At the rSCAN level, SnGeSi (space group #156) shows a density of states within about 0.4 eV of the Fermi energy of 0.062 states/eV per atom.
According to PBE+D3(BJ), the neutral point defect V_Ta in 2H-TaS2 (24-atom cell) (remark: doubtful) has a density of states within about 0.4 eV of the Fermi energy of 0.590 states/eV per atom.
At the DFT (PBEsol) level, the point defect P_C (site 1 of 2) in Si3CGe2 (space group #8) (1 in 6) shows a density of states within about 0.4 eV of the Fermi energy of 0.145 states/eV per atom.
At the rSCAN level, hexagonal ReB2 (space group P63/mmc) shows a density of states within about 0.4 eV of the Fermi energy of 0.201 states/eV per atom.
At the DFT (PBE) level, PtPdNi2Si3Ge (space group #6) shows a density of states within about 0.4 eV of the Fermi energy of 0.309 states/eV per atom.
According to r2SCAN meta-GGA, NbMoN2 (space group #156) has a density of states within about 0.4 eV of the Fermi energy of 0.312 states/eV per atom.
According to vdW-DF-cx, ordered PtS0.4Se1.6 (space group #164) has a density of states within about 0.4 eV of the Fermi energy of 0.240 states/eV per atom.
According to DFT (PBEsol), the point defect Pd_Ru in Ru2CoNiAl4 (space group #166) (1 in 8) has a density of states within about 0.4 eV of the Fermi energy of 0.290 states/eV per atom.
According to DFT (PBE), the point defect Sb_Ge in Ge-IV (6.25% Sb) has a density of states within about 0.4 eV of the Fermi energy of 0.313 states/eV per atom.
At the DFT (PBEsol) level, Zn substituting for Si (14-fold site) in TiNbSi4 (space group F222) (6.25% Zn) shows a density of states within about 0.4 eV of the Fermi energy of 0.285 states/eV per atom.
According to WC, the point defect Se_S in CuS2 (space group #205) (12.5% Se) has a density of states within about 0.4 eV of the Fermi energy of 0.520 states/eV per atom.
According to rev-vdW-DF2, ordered CdSe0.75Te0.25 (space group #123) (remark: doubtful: the average over energy may be far from the value at the Fermi level itself, and can even change the other way) has a density of states within about 0.4 eV of the Fermi energy of 0.353 states/eV per atom.
According to DFT-LDA, the point defect Cu_Ni in NiAl3 (space group #187) (25% Cu) has a density of states within about 0.4 eV of the Fermi energy of 0.405 states/eV per atom.
According to DFT (PBEsol), HfCo2 (space group #227) has a density of states within about 0.4 eV of the Fermi energy of 1.297 states/eV per atom.
According to vdW-DF, the point defect Sn_Ga in LiAg2Ga (space group #225) (1 in 8) has a density of states within about 0.4 eV of the Fermi energy of 0.266 states/eV per atom.
At the DFT (PBEsol) level, Ti2Ga2SnGe (space group P4mm) shows a density of states within about 0.4 eV of the Fermi energy of 0.576 states/eV per atom.
According to revPBE+D3(BJ), Ba2MgInSiGe (space group #8) has a density of states within about 0.4 eV of the Fermi energy of 0.467 states/eV per atom.
At the DFT (PBE) level, Ni4As3Sb (space group Pmm2) shows a density of states within about 0.4 eV of the Fermi energy of 0.605 states/eV per atom.
At the r2SCAN meta-GGA level, LaPt5 (space group #191) shows a density of states within about 0.4 eV of the Fermi energy of 0.642 states/eV per atom.
At the DFT (PBEsol) level, Hf4CN3 (space group #221) shows a density of states within about 0.4 eV of the Fermi energy of 0.276 states/eV per atom.
At the DFT (PBEsol) level, FeCo4Ni3 (space group #156) shows a density of states within about 0.4 eV of the Fermi energy of 1.204 states/eV per atom, a DOS spin polarization near EF of -51.36 % and a max. atomic spin moment ms of 2.136 μB.
According to vdW-DF-cx, Mg2Mn3AlSe8 (space group R-3m) has a density of states within about 0.4 eV of the Fermi energy of 0.380 states/eV per atom, a DOS spin polarization near EF of 59.22 % and a max. atomic spin moment ms of 3.903 μB.
According to r2SCAN+D3(BJ), the point defect P_C in ordered Si1.5Ge0.5C (space group #44) (25% P) has a density of states within about 0.4 eV of the Fermi energy of 0.146 states/eV per atom.
According to DFT (PBE), Ta6HgSn (space group #200) (remark: doubtful) has a density of states within about 0.4 eV of the Fermi energy of 1.187 states/eV per atom.